We ran DFT (LDA) on HfZrNb<sub>2</sub>Ge<sub>2</sub> (space group I4mm, #107) and found that its average volume per atom is 17.5 Å³/atom.